Simulation summary

1. RbCeCuSe3 in #63: r2SCAN+rVV10 mean net atomic charge of Rb from Bader analysis 0.81 e, mean net atomic charge of Ce from Bader analysis 1.82 e, mean net atomic charge of Cu from Bader analysis 0.35 e, mean net atomic charge of Se from Bader analysis -0.99 e